Relaxed structures from a DFT study of the etch step *OH + *OH → *O + H2O(g) (H2O forming from OH and a neighbouring OH; once the site has reacted with 2 HF) on bare β-Ga2O3(010)

They can include metastable forms, forms that only their symmetry keeps from distorting, and reference structures, such as a clean host or a free molecule. Many lattices were held, and may come from another functional. Learned potentials proposed many of the starting structures, and made any amorphous part.

A slab (1 F, 48 Ga, 1 H and 72 O atoms), relaxed in r2SCAN+rVV10 with the first 40 atoms held:
122
Lattice="11.595 0 0 -2.9132 11.8541 0 0 0 22.5" pbc="T T F"
O 1.456 0.069 6.014
O 7.253 0.069 6.014
O 1.499 3.641 6.036
O 7.296 3.641 6.036
O 4.134 3.983 6
O 9.931 3.983 6
O -1.263 7.878 6
O 4.535 7.878 6
O 1.372 8.219 6.035
O 7.17 8.219 6.035
O 1.416 11.791 6.014
O 7.213 11.791 6.014
Ga 1.415 1.8 6.404
Ga 7.213 1.8 6.404
Ga -0.049 4.481 6.366
Ga 5.748 4.481 6.366
Ga 2.92 7.38 6.366
Ga 8.718 7.38 6.366
Ga 1.456 10.06 6.404
Ga 7.253 10.06 6.404
Ga 4.34 0.983 7.488
Ga 10.137 0.983 7.488
Ga 3.006 4.064 7.471
Ga 8.803 4.064 7.471
Ga -0.135 7.796 7.471
Ga 5.663 7.796 7.471
Ga -1.469 10.877 7.488
Ga 4.329 10.877 7.488
O 0.099 5.854 7.574
O 5.896 5.854 7.574
O 2.772 6.006 7.574
O 8.57 6.006 7.574
O 0.068 2.008 7.723
O 5.866 2.008 7.723
O 2.818 2.07 7.684
O 8.616 2.07 7.684
O 0.053 9.79 7.684
O 5.85 9.79 7.684
O 2.803 9.852 7.723
O 8.6 9.852 7.723
O 4.293 0.024 9.118
O 7.283 0.013 9.096
O 1.581 3.885 9.11
O 4.201 4.075 9.053
O 9.98 4.075 9.072
O -1.317 7.763 9.07
O 4.492 7.798 9.051
O 1.299 7.976 9.118
O -1.423 11.847 9.117
O 7.189 11.84 9.068
Ga 1.348 1.902 9.223
O 7.345 3.877 9.151
Ga 0.015 4.911 9.194
Ga 5.807 4.945 9.207
Ga 8.672 6.89 9.227
Ga 2.867 6.963 9.186
O 7.143 7.98 9.169
Ga 7.114 1.904 9.277
Ga 7.363 9.946 9.286
Ga 1.537 9.967 9.256
Ga 3.015 4.062 10.535
Ga 10.152 0.994 10.558
O 8.616 2.063 10.626
Ga 8.786 3.968 10.558
Ga -0.118 7.821 10.556
Ga 5.664 7.901 10.55
O 5.888 9.83 10.64
Ga 4.351 10.877 10.626
Ga 4.32 0.985 10.682
O 0.146 1.928 10.73
O 2.783 2.074 10.667
O -0.012 5.88 10.735
O 2.851 5.962 10.704
O 5.877 5.989 10.707
O 0.107 9.788 10.659
O 2.748 9.983 10.744
Ga -1.416 10.859 10.674
O 5.929 1.859 10.793
O 8.645 5.863 10.766
O 8.521 10.083 10.813
O 4.26 3.992 12.04
O 1.507 3.905 12.081
O -1.364 7.892 12.056
O 1.391 7.951 12.085
O 4.463 7.958 12.104
O 1.571 0.024 12.247
Ga 1.438 1.931 12.214
O 7.201 3.825 12.186
O 7.264 8.102 12.192
O 7.37 0 12.254
O 10.084 0.215 12.261
O 10.037 3.732 12.256
Ga -0.045 4.921 12.341
Ga 5.751 5.035 12.309
Ga 2.932 6.92 12.325
Ga 8.699 6.922 12.331
O 1.306 11.847 12.255
Ga 1.612 9.926 12.362
Ga 6.822 1.866 12.519
Ga 7.568 10.103 12.518
Ga 10.001 1.818 13.153
Ga 2.945 4.151 13.375
Ga -0.033 7.698 13.38
Ga 5.832 7.806 13.407
Ga 8.532 4.172 13.489
Ga 4.383 10.476 13.464
O 2.739 2.342 13.701
O 0.147 9.498 13.715
Ga -1.213 10.706 13.713
Ga 4.094 1.086 13.763
O 0.116 2.125 13.756
O 2.912 5.876 13.809
O 8.707 5.892 13.825
O -0.003 5.965 13.812
O 5.859 6.06 13.801
O 5.964 9.66 13.788
O 2.799 9.856 13.807
O 8.456 2.348 13.923
O 5.711 1.788 13.974
O 8.72 10.142 13.952
H 0.464 1.703 14.551
F 2.843 0.014 14.792

A slab (2 F, 48 Ga, 2 H and 72 O atoms), relaxed in r2SCAN+rVV10 with the first 40 atoms held:
124
Lattice="11.595 0 0 -2.9132 11.8541 0 0 0 22.5" pbc="T T F"
O 1.456 0.069 6.014
O 7.253 0.069 6.014
O 1.499 3.641 6.036
O 7.296 3.641 6.036
O 4.134 3.983 6
O 9.931 3.983 6
O -1.263 7.878 6
O 4.535 7.878 6
O 1.372 8.219 6.035
O 7.17 8.219 6.035
O 1.416 11.791 6.014
O 7.213 11.791 6.014
Ga 1.415 1.8 6.404
Ga 7.213 1.8 6.404
Ga -0.049 4.481 6.366
Ga 5.748 4.481 6.366
Ga 2.92 7.38 6.366
Ga 8.718 7.38 6.366
Ga 1.456 10.06 6.404
Ga 7.253 10.06 6.404
Ga 4.34 0.983 7.488
Ga 10.137 0.983 7.488
Ga 3.006 4.064 7.471
Ga 8.803 4.064 7.471
Ga -0.135 7.796 7.471
Ga 5.663 7.796 7.471
Ga -1.469 10.877 7.488
Ga 4.329 10.877 7.488
O 0.099 5.854 7.574
O 5.896 5.854 7.574
O 2.772 6.006 7.574
O 8.57 6.006 7.574
O 0.068 2.008 7.723
O 5.866 2.008 7.723
O 2.818 2.07 7.684
O 8.616 2.07 7.684
O 0.053 9.79 7.684
O 5.85 9.79 7.684
O 2.803 9.852 7.723
O 8.6 9.852 7.723
O -1.331 7.777 9.045
O 4.46 7.778 9.037
O 1.496 0.006 9.097
O 4.286 0.037 9.143
O 10.089 0.015 9.114
O 7.367 3.885 9.132
O 4.203 4.078 9.072
O 9.985 4.073 9.054
O 1.292 7.975 9.112
O 7.103 7.984 9.132
O 4.349 11.839 9.132
Ga 1.337 1.909 9.233
O 1.58 3.876 9.152
Ga 0.015 4.898 9.197
Ga 5.822 4.941 9.212
Ga 2.846 6.927 9.193
Ga 8.641 6.929 9.201
Ga 1.55 9.977 9.189
Ga 7.11 1.897 9.262
Ga 7.33 9.967 9.282
Ga -0.153 7.78 10.512
Ga 5.633 7.884 10.522
Ga 3.057 4.013 10.588
Ga 8.819 4.018 10.559
O 0.081 9.786 10.608
O 5.88 9.792 10.608
Ga -1.45 10.884 10.641
Ga 4.311 1.047 10.704
Ga 10.048 0.971 10.676
O 0.053 1.908 10.68
O 2.756 2.09 10.696
O 8.542 2.065 10.686
O 0.097 5.898 10.723
O 2.836 5.918 10.714
O 8.64 5.933 10.724
O 5.84 5.974 10.728
O 2.754 9.907 10.693
Ga 4.353 10.827 10.681
O 5.916 1.922 10.755
O 8.557 10.009 10.774
Ga 1.395 9.913 12.036
O 7.292 3.905 12.133
O 10.095 3.974 12.068
O -1.329 7.91 12.053
O 1.422 7.994 12.09
O 4.453 7.993 12.077
O 1.681 0.082 12.16
Ga 1.068 1.904 12.249
O 4.208 4.006 12.162
O 7.308 8.083 12.228
O 1.458 11.772 12.213
O 10.04 0.003 12.293
O 1.516 3.797 12.338
Ga 5.78 4.989 12.341
Ga 2.958 6.933 12.276
Ga 8.741 6.888 12.34
O 4.404 11.83 12.28
Ga 7.033 1.956 12.368
Ga 0.017 4.986 12.371
Ga 7.709 9.988 12.53
Ga 8.749 4.136 13.393
Ga -0.013 7.793 13.386
Ga 5.811 7.784 13.382
Ga 2.961 4.295 13.541
Ga 10.087 1.223 13.73
O 8.62 2.328 13.705
O 0.297 9.636 13.671
Ga -1.084 10.942 13.746
O 5.808 1.975 13.768
O 8.711 5.86 13.829
O 2.869 6.049 13.833
O 0.029 6.065 13.83
O 5.804 6.053 13.804
Ga 4.887 10.972 13.82
Ga 4.775 0.561 13.903
O 0.187 1.761 13.871
O 5.993 9.558 13.858
O 8.927 10.13 13.909
O 3.097 10.952 14.511
O 3.061 0.282 14.721
F 2.971 2.938 14.705
F 9.002 0.105 14.899
H 2.703 1.173 14.923
H 2.875 10.448 15.304

A slab (2 F, 48 Ga, 2 H and 72 O atoms), relaxed in r2SCAN+rVV10 with the first 40 atoms held:
124
Lattice="11.595 0 0 -2.9132 11.8541 0 0 0 22.5" pbc="T T F"
O 1.456 0.069 6.014
O 7.253 0.069 6.014
O 1.499 3.641 6.036
O 7.296 3.641 6.036
O 4.134 3.983 6
O 9.931 3.983 6
O -1.263 7.878 6
O 4.535 7.878 6
O 1.372 8.219 6.035
O 7.17 8.219 6.035
O 1.416 11.791 6.014
O 7.213 11.791 6.014
Ga 1.415 1.8 6.404
Ga 7.213 1.8 6.404
Ga -0.049 4.481 6.366
Ga 5.748 4.481 6.366
Ga 2.92 7.38 6.366
Ga 8.718 7.38 6.366
Ga 1.456 10.06 6.404
Ga 7.253 10.06 6.404
Ga 4.34 0.983 7.488
Ga 10.137 0.983 7.488
Ga 3.006 4.064 7.471
Ga 8.803 4.064 7.471
Ga -0.135 7.796 7.471
Ga 5.663 7.796 7.471
Ga -1.469 10.877 7.488
Ga 4.329 10.877 7.488
O 0.099 5.854 7.574
O 5.896 5.854 7.574
O 2.772 6.006 7.574
O 8.57 6.006 7.574
O 0.068 2.008 7.723
O 5.866 2.008 7.723
O 2.818 2.07 7.684
O 8.616 2.07 7.684
O 0.053 9.79 7.684
O 5.85 9.79 7.684
O 2.803 9.852 7.723
O 8.6 9.852 7.723
O -1.335 7.767 9.047
O 4.441 7.783 9.021
O 1.505 0.028 9.075
O 4.287 0.038 9.147
O 10.103 0.004 9.103
O 7.359 3.88 9.144
O 4.199 4.076 9.07
O 9.959 4.103 9.075
O 1.283 7.981 9.116
O 7.093 7.974 9.138
O 4.362 11.825 9.146
Ga 1.341 1.928 9.228
O 1.57 3.889 9.151
Ga 0 4.912 9.206
Ga 5.817 4.941 9.209
Ga 2.829 6.927 9.189
Ga 8.636 6.921 9.216
Ga 1.565 9.976 9.196
Ga 7.116 1.886 9.27
Ga 7.32 9.955 9.258
Ga -0.179 7.79 10.53
Ga 5.589 7.88 10.514
Ga 3.049 4.02 10.585
Ga 8.788 4.035 10.585
O 0.094 9.787 10.611
O 5.896 9.777 10.601
Ga -1.4 10.909 10.604
Ga 10.055 0.976 10.65
Ga 4.313 1.052 10.712
O 0.052 1.92 10.664
O 8.547 2.049 10.689
O 2.755 2.094 10.689
O 0.082 5.912 10.734
O 2.823 5.925 10.711
O 5.84 5.976 10.72
O 2.759 9.924 10.709
O 8.639 9.952 10.687
Ga 4.374 10.825 10.715
O 5.94 1.88 10.773
O 8.603 5.974 10.776
O 1.655 0.081 12.141
O 7.307 3.885 12.119
O 4.2 4.003 12.144
O 10.092 3.969 12.069
O -1.367 7.927 12.083
O 1.407 8.013 12.096
O 4.459 7.984 12.055
Ga 1.399 9.935 12.051
Ga 1.045 1.915 12.245
O 1.433 11.795 12.234
O 7.165 11.798 12.23
O 1.503 3.803 12.346
Ga 5.786 4.966 12.323
Ga 2.947 6.952 12.268
Ga 7.05 1.914 12.394
Ga 0.001 4.997 12.383
Ga 8.677 6.921 12.417
Ga 7.916 10.02 12.419
O 4.424 11.752 12.362
O 7.282 8.217 12.468
Ga 8.752 4.105 13.4
Ga -0.026 7.811 13.396
Ga 2.964 4.312 13.531
Ga 5.691 7.775 13.508
Ga 10.063 1.134 13.703
O 5.778 2.029 13.738
O 8.62 2.281 13.69
O 0.291 9.658 13.68
O 0.149 1.73 13.849
O 5.846 6.016 13.772
O 0.044 6.083 13.834
O 2.89 6.065 13.822
Ga -1.068 10.985 13.757
Ga 4.732 0.631 13.926
O 8.732 5.826 13.855
O 8.93 10.192 13.929
Ga 4.737 10.826 13.933
O 5.309 9.242 14.463
O 2.967 11.088 14.632
O 3.01 0.343 14.725
F 2.965 2.965 14.708
F 6.119 11.816 14.811
H 2.632 1.226 14.925
H 2.658 10.458 15.295

A slab (2 F, 48 Ga, 2 H and 72 O atoms), relaxed in r2SCAN+rVV10 with the first 40 atoms held:
124
Lattice="11.595 0 0 -2.9132 11.8541 0 0 0 22.5" pbc="T T F"
O 1.456 0.069 6.014
O 7.253 0.069 6.014
O 1.499 3.641 6.036
O 7.296 3.641 6.036
O 4.134 3.983 6
O 9.931 3.983 6
O -1.263 7.878 6
O 4.535 7.878 6
O 1.372 8.219 6.035
O 7.17 8.219 6.035
O 1.416 11.791 6.014
O 7.213 11.791 6.014
Ga 1.415 1.8 6.404
Ga 7.213 1.8 6.404
Ga -0.049 4.481 6.366
Ga 5.748 4.481 6.366
Ga 2.92 7.38 6.366
Ga 8.718 7.38 6.366
Ga 1.456 10.06 6.404
Ga 7.253 10.06 6.404
Ga 4.34 0.983 7.488
Ga 10.137 0.983 7.488
Ga 3.006 4.064 7.471
Ga 8.803 4.064 7.471
Ga -0.135 7.796 7.471
Ga 5.663 7.796 7.471
Ga -1.469 10.877 7.488
Ga 4.329 10.877 7.488
O 0.099 5.854 7.574
O 5.896 5.854 7.574
O 2.772 6.006 7.574
O 8.57 6.006 7.574
O 0.068 2.008 7.723
O 5.866 2.008 7.723
O 2.818 2.07 7.684
O 8.616 2.07 7.684
O 0.053 9.79 7.684
O 5.85 9.79 7.684
O 2.803 9.852 7.723
O 8.6 9.852 7.723
O 4.223 4.078 9.034
O 4.467 7.777 9.049
O 4.29 0.022 9.123
O 10.084 0.001 9.105
O 1.567 3.882 9.144
O 7.367 3.878 9.123
O 9.994 4.078 9.05
O -1.313 7.777 9.058
O 1.31 7.986 9.146
O 7.116 7.98 9.133
O -1.423 11.848 9.118
O 4.352 11.847 9.113
Ga 0.012 4.926 9.207
Ga 5.837 4.94 9.2
Ga 2.855 6.921 9.2
Ga 8.659 6.925 9.201
Ga 1.552 9.974 9.24
Ga 1.32 1.898 9.253
Ga 7.104 1.898 9.27
Ga 7.356 9.96 9.279
Ga 3.066 3.985 10.508
Ga 8.816 3.989 10.543
Ga -0.135 7.833 10.539
Ga 5.659 7.872 10.528
O 2.759 2.094 10.632
O 5.889 9.789 10.617
Ga 4.365 10.836 10.644
Ga 10.017 0.947 10.667
Ga 4.291 1.039 10.661
O 0.021 1.889 10.694
O 8.537 2.059 10.657
O 0.089 5.919 10.741
O 2.825 5.888 10.716
O 8.629 5.901 10.707
O 5.828 5.955 10.718
O 0.117 9.813 10.696
Ga -1.422 10.893 10.683
O 5.901 1.904 10.766
O 2.744 9.977 10.751
O 8.571 10.012 10.78
O 7.239 3.861 12.131
O 4.199 3.954 12.103
O 10.05 3.951 12.071
O -1.348 7.893 12.052
O 4.454 7.943 12.072
O 1.445 8.025 12.15
O 4.225 0.035 12.249
O 1.589 0.108 12.242
O 7.279 8.022 12.155
O 4.4 11.839 12.233
Ga 5.759 4.968 12.315
Ga 2.94 6.918 12.277
Ga 8.733 6.857 12.316
Ga 1.556 9.984 12.257
O 7.092 11.831 12.28
Ga 0.851 1.876 12.359
Ga 6.951 1.911 12.423
O 1.4 3.735 12.375
Ga -0.046 4.985 12.371
Ga 7.643 9.949 12.491
Ga 8.693 4.107 13.381
Ga 2.898 4.248 13.401
Ga 5.824 7.722 13.363
Ga -0.035 7.771 13.38
O 8.501 2.312 13.72
O 0.216 9.584 13.74
Ga -1.192 10.847 13.745
Ga 4.74 10.769 13.665
Ga 4.236 1.058 13.801
Ga 9.892 1.126 13.762
O 8.68 5.837 13.809
O 0.016 6.048 13.837
O 2.86 5.968 13.82
O 5.776 5.997 13.803
O 6.014 9.5 13.8
O 5.789 1.86 13.886
O 8.825 10.05 13.905
O 2.957 10.178 13.872
O -0.043 1.756 13.952
F 3.024 2.569 14.215
H 2.793 9.486 14.526
F 8.697 0.008 14.828
O 2.963 0.09 14.856
H 0.502 11.261 15.37

A slab (2 F, 48 Ga, 2 H and 72 O atoms), relaxed in r2SCAN+rVV10 with the first 40 atoms held:
124
Lattice="11.595 0 0 -2.9132 11.8541 0 0 0 22.5" pbc="T T F"
O 1.456 0.069 6.014
O 7.253 0.069 6.014
O 1.499 3.641 6.036
O 7.296 3.641 6.036
O 4.134 3.983 6
O 9.931 3.983 6
O -1.263 7.878 6
O 4.535 7.878 6
O 1.372 8.219 6.035
O 7.17 8.219 6.035
O 1.416 11.791 6.014
O 7.213 11.791 6.014
Ga 1.415 1.8 6.404
Ga 7.213 1.8 6.404
Ga -0.049 4.481 6.366
Ga 5.748 4.481 6.366
Ga 2.92 7.38 6.366
Ga 8.718 7.38 6.366
Ga 1.456 10.06 6.404
Ga 7.253 10.06 6.404
Ga 4.34 0.983 7.488
Ga 10.137 0.983 7.488
Ga 3.006 4.064 7.471
Ga 8.803 4.064 7.471
Ga -0.135 7.796 7.471
Ga 5.663 7.796 7.471
Ga -1.469 10.877 7.488
Ga 4.329 10.877 7.488
O 0.099 5.854 7.574
O 5.896 5.854 7.574
O 2.772 6.006 7.574
O 8.57 6.006 7.574
O 0.068 2.008 7.723
O 5.866 2.008 7.723
O 2.818 2.07 7.684
O 8.616 2.07 7.684
O 0.053 9.79 7.684
O 5.85 9.79 7.684
O 2.803 9.852 7.723
O 8.6 9.852 7.723
O 4.214 4.077 9.042
O 4.43 7.786 9.013
O 1.506 0.02 9.092
O 4.294 0.025 9.122
O 10.101 0.002 9.109
O 1.563 3.885 9.14
O 7.36 3.876 9.145
O 9.954 4.1 9.076
O -1.328 7.765 9.053
O 1.284 7.985 9.115
Ga 1.337 1.916 9.239
Ga -0.005 4.91 9.2
Ga 5.826 4.942 9.203
Ga 2.822 6.922 9.187
Ga 8.645 6.917 9.222
O 7.105 7.983 9.153
Ga 1.558 9.972 9.201
O 4.358 11.82 9.152
Ga 7.127 1.879 9.269
Ga 7.341 9.959 9.282
Ga 3.055 3.999 10.531
Ga -0.165 7.798 10.536
Ga 5.578 7.89 10.495
O 2.777 2.093 10.638
Ga 8.777 4.023 10.585
O 0.087 9.813 10.627
O 5.883 9.776 10.591
Ga 10.049 0.946 10.675
Ga 4.321 1.045 10.666
O 0.054 1.877 10.69
O 8.546 2.028 10.693
O 0.072 5.904 10.726
O 2.831 5.904 10.702
O 5.84 5.991 10.704
O 2.732 9.959 10.737
O 8.65 10 10.733
Ga 4.364 10.819 10.72
Ga -1.386 10.967 10.671
O 5.947 1.874 10.77
O 8.585 5.97 10.783
O 1.406 7.995 12.031
O 4.463 7.984 12.049
O 7.285 3.874 12.11
O 10.062 3.946 12.064
O 4.223 3.987 12.09
O -1.37 7.903 12.077
Ga 1.373 9.984 12.079
O 4.313 0.031 12.234
Ga 2.942 6.959 12.245
O 1.651 0.109 12.253
Ga 0.959 1.896 12.325
O 1.465 3.778 12.312
Ga 5.791 4.986 12.301
O 7.148 11.778 12.28
Ga 7.001 1.897 12.413
Ga -0.034 4.974 12.359
Ga 8.671 6.92 12.428
O 4.373 11.722 12.395
O 7.316 8.261 12.548
Ga 8.018 10.044 12.501
Ga 8.722 4.088 13.397
Ga 2.936 4.31 13.406
Ga -0.005 7.762 13.364
Ga 5.698 7.79 13.504
Ga 9.986 1.127 13.738
O 8.548 2.271 13.696
O 0.335 9.567 13.661
Ga 4.255 1.133 13.819
O 5.798 1.966 13.809
O 0.064 6.041 13.817
O 2.902 6.036 13.799
O 5.849 6.026 13.754
O 0.015 1.839 13.891
O 8.731 5.809 13.855
Ga 4.688 10.801 13.934
Ga -0.933 10.995 13.92
O 9.031 10.22 13.998
F 3.032 2.676 14.257
O 5.189 9.203 14.498
F 6.026 11.798 14.842
O 3.296 0.033 14.87
O 2.92 10.656 14.913
H 1.968 11.003 14.966
H 2.961 9.808 15.381

A slab (2 F, 48 Ga and 71 O atoms), relaxed in r2SCAN+rVV10 with the first 40 atoms held:
121
Lattice="11.595 0 0 -2.9132 11.8541 0 0 0 22.5" pbc="T T F"
O 1.456 0.069 6.014
O 7.253 0.069 6.014
O 1.499 3.641 6.036
O 7.296 3.641 6.036
O 4.134 3.983 6
O 9.931 3.983 6
O -1.263 7.878 6
O 4.535 7.878 6
O 1.372 8.219 6.035
O 7.17 8.219 6.035
O 1.416 11.791 6.014
O 7.213 11.791 6.014
Ga 1.415 1.8 6.404
Ga 7.213 1.8 6.404
Ga -0.049 4.481 6.366
Ga 5.748 4.481 6.366
Ga 2.92 7.38 6.366
Ga 8.718 7.38 6.366
Ga 1.456 10.06 6.404
Ga 7.253 10.06 6.404
Ga 4.34 0.983 7.488
Ga 10.137 0.983 7.488
Ga 3.006 4.064 7.471
Ga 8.803 4.064 7.471
Ga -0.135 7.796 7.471
Ga 5.663 7.796 7.471
Ga -1.469 10.877 7.488
Ga 4.329 10.877 7.488
O 0.099 5.854 7.574
O 5.896 5.854 7.574
O 2.772 6.006 7.574
O 8.57 6.006 7.574
O 0.068 2.008 7.723
O 5.866 2.008 7.723
O 2.818 2.07 7.684
O 8.616 2.07 7.684
O 0.053 9.79 7.684
O 5.85 9.79 7.684
O 2.803 9.852 7.723
O 8.6 9.852 7.723
O -1.332 7.805 9.037
O 1.497 0.002 9.087
O 10.087 0.016 9.107
O 1.569 3.869 9.149
O 7.375 3.878 9.112
O 4.187 4.058 9.057
O 9.995 4.067 9.051
O 4.467 7.797 9.055
O 1.302 7.994 9.141
O 7.081 7.991 9.109
O 4.368 11.818 9.148
O 4.292 0.042 9.158
Ga 1.336 1.905 9.243
Ga 7.119 1.884 9.245
Ga 0.015 4.913 9.203
Ga 5.812 4.907 9.194
Ga 2.856 6.934 9.204
Ga 8.634 6.961 9.182
Ga 1.569 9.986 9.216
Ga 7.312 9.966 9.246
Ga 8.818 4.057 10.548
Ga -0.171 7.805 10.514
Ga 3.027 4 10.571
Ga 5.652 7.836 10.553
O 0.083 9.788 10.649
Ga -1.483 10.855 10.596
Ga 4.325 1.049 10.737
Ga 10.075 0.994 10.658
O 0.096 1.87 10.706
O 5.946 1.897 10.741
O 2.746 2.046 10.714
O 8.553 2.071 10.68
O 0.095 5.934 10.72
O 2.804 5.909 10.71
O 5.838 5.929 10.699
O 8.675 5.969 10.695
O 5.899 9.802 10.69
O 2.739 9.958 10.749
O 8.534 9.953 10.726
Ga 4.353 10.856 10.74
O 10.107 3.994 12.035
O 4.24 3.969 12.073
O 7.372 3.966 12.071
O -1.333 7.937 12.078
O 4.417 7.905 12.07
O 7.178 7.969 12.101
Ga 1.388 9.94 12.116
O 10.002 0.008 12.235
O 1.519 3.787 12.245
O 1.452 8.028 12.214
O -1.3 11.819 12.193
Ga 1.128 1.865 12.303
Ga 7.181 2.022 12.291
Ga 5.793 4.946 12.312
Ga 0.042 4.966 12.344
Ga 2.93 6.858 12.317
Ga 8.711 6.916 12.316
Ga 7.384 9.936 12.342
O 1.377 11.81 12.303
O 4.376 11.841 12.354
Ga 8.8 4.173 13.391
Ga -0.013 7.74 13.419
Ga 5.753 7.697 13.388
Ga 2.998 4.132 13.468
Ga -1.436 10.504 13.468
O 5.887 2.143 13.637
Ga 5.372 0.476 13.712
Ga 10.064 1.179 13.709
O 8.658 2.361 13.686
O 0.146 9.625 13.73
O 2.879 5.876 13.826
O 8.727 5.902 13.812
O 0.039 6.013 13.827
O 5.81 5.97 13.806
O 5.918 9.493 13.753
O 8.58 9.87 13.786
O 0.146 1.744 13.851
Ga 4.784 10.865 13.96
F 2.901 2.488 14.175
O 3.077 10.863 14.565
F 9.024 0.051 14.863

A slab (2 F, 48 Ga and 71 O atoms), relaxed in r2SCAN+rVV10 with the first 40 atoms held:
121
Lattice="11.595 0 0 -2.9132 11.8541 0 0 0 22.5" pbc="T T F"
O 1.456 0.069 6.014
O 7.253 0.069 6.014
O 1.499 3.641 6.036
O 7.296 3.641 6.036
O 4.134 3.983 6
O 9.931 3.983 6
O -1.263 7.878 6
O 4.535 7.878 6
O 1.372 8.219 6.035
O 7.17 8.219 6.035
O 1.416 11.791 6.014
O 7.213 11.791 6.014
Ga 1.415 1.8 6.404
Ga 7.213 1.8 6.404
Ga -0.049 4.481 6.366
Ga 5.748 4.481 6.366
Ga 2.92 7.38 6.366
Ga 8.718 7.38 6.366
Ga 1.456 10.06 6.404
Ga 7.253 10.06 6.404
Ga 4.34 0.983 7.488
Ga 10.137 0.983 7.488
Ga 3.006 4.064 7.471
Ga 8.803 4.064 7.471
Ga -0.135 7.796 7.471
Ga 5.663 7.796 7.471
Ga -1.469 10.877 7.488
Ga 4.329 10.877 7.488
O 0.099 5.854 7.574
O 5.896 5.854 7.574
O 2.772 6.006 7.574
O 8.57 6.006 7.574
O 0.068 2.008 7.723
O 5.866 2.008 7.723
O 2.818 2.07 7.684
O 8.616 2.07 7.684
O 0.053 9.79 7.684
O 5.85 9.79 7.684
O 2.803 9.852 7.723
O 8.6 9.852 7.723
O 4.462 7.79 9.025
O 1.515 0.047 9.064
O 4.286 0.044 9.147
O 10.118 0.002 9.126
O 7.366 3.866 9.131
O 4.198 4.074 9.062
O 9.985 4.07 9.056
O -1.317 7.764 9.073
O 1.294 7.992 9.101
O 4.355 11.822 9.129
Ga 1.323 1.939 9.222
O 1.562 3.896 9.152
Ga -0.005 4.93 9.208
Ga 5.825 4.923 9.202
Ga 2.846 6.944 9.175
Ga 8.655 6.911 9.219
O 7.126 7.985 9.162
Ga 1.554 9.986 9.198
Ga 7.126 1.879 9.271
Ga 7.332 9.962 9.292
Ga -0.12 7.818 10.531
Ga 5.625 7.872 10.513
Ga 3.035 4.034 10.568
Ga 8.82 3.955 10.57
O 0.085 9.817 10.629
O 5.888 9.782 10.62
Ga -1.366 11.007 10.631
Ga 10.071 0.945 10.702
Ga 4.329 1.052 10.717
O 0.074 1.887 10.687
O 8.571 2.025 10.658
O 2.755 2.09 10.697
O 0.035 5.926 10.745
O 2.825 5.943 10.689
O 8.654 5.877 10.728
O 5.885 5.965 10.703
O 2.725 9.947 10.728
O 8.693 9.995 10.7
Ga 4.345 10.818 10.685
O 5.96 1.866 10.782
O 1.365 8.006 12.011
O 4.486 7.962 12.047
O 7.313 3.821 12.134
O 10.084 3.947 12.09
O 4.239 4.013 12.086
O -1.481 7.97 12.138
Ga 1.39 10.02 12.089
O 1.655 0.077 12.222
Ga 1.155 1.929 12.223
Ga 2.939 6.99 12.233
O 4.344 0.039 12.288
O 1.564 3.861 12.252
Ga 5.828 4.949 12.3
O 7.395 7.98 12.345
O 4.456 11.721 12.334
O 10.087 0.035 12.353
Ga 7.012 1.82 12.446
Ga 0.014 4.958 12.372
Ga 8.736 6.643 12.41
Ga 8.607 9.397 12.442
Ga 5.813 10.906 13.313
Ga 8.729 4.004 13.437
Ga 0.009 7.818 13.396
Ga 3.01 4.368 13.454
Ga 5.785 7.756 13.451
O 8.618 2.22 13.749
O 0.358 9.617 13.658
Ga 10.231 1.323 13.774
O 0.255 2.006 13.823
O 5.805 1.961 13.822
O 5.804 5.997 13.759
O -0.042 6.089 13.786
O 2.826 6.097 13.791
O 8.707 5.709 13.933
Ga -0.936 11.041 13.924
Ga 4.301 1.075 13.966
O 9.108 10.102 13.996
O 5.72 9.378 14.191
F 3.173 2.847 14.403
F 6.523 11.852 14.845
O 3.028 0.265 14.893
